Calculated properties

Crystal	Symmetry	Case	Theory	Electron affinity [eV]
In3PAs2	P3m1	(11-20) surface, 6.5 Å film	DFT-PBE	4.42